* MgHfAs2 (space group R3m), (11-20) surface, 3.8 Å film: r2SCAN calculated energy gap 0.9 eV
* δ′-SrSiO3 (space group P21/c), Ga substituting for Si (site 1 of 2), 1 in 8: MS1 cell spin magnetic moment 1.001 μB, largest on-site spin moment 0.641 μB
* rhombohedral W₅Ta₃ (space group R32, rhombohedral): EAM (force field) V/N 17 Å³/atom
* AlSn4 (space group Ccce), (001) surface, 13.2 Å film: r2SCAN work function 4.3 eV